Computed values

## IrPTe in Pbca, temperature: 300
Boltzmann equation in PET-MAD, on a structure that the potential relaxed and DFT didn't results
fractional contribution of the wave-like channel to κph at T = 300 K from the BTE using a machine-learning potential (MLP): 0.85 %
fractional four-phonon scattering rate Γ4/Γ_tot of heat-carrying phonons at 300 K from the Boltzmann transport equation (BTE) using an ML interatomic potential: 6.5 %
MLIP-BTE mean free path Λ50 at 50% thermal conductivity accumulation at 300 K: 125.3 nm
a-axis lattice thermal conductivity at 300 K (BTE, machine-learned potential): 30.33 W/(m K)
lattice contribution to the thermal conductivity along b at 300 K (Boltzmann transport, ML interatomic potential): 31.93 W/(m K)
lattice contribution to the c-axis thermal conductivity at 300 K from Boltzmann transport theory with a machine learning potential (MLP): 19.92 W/(m K)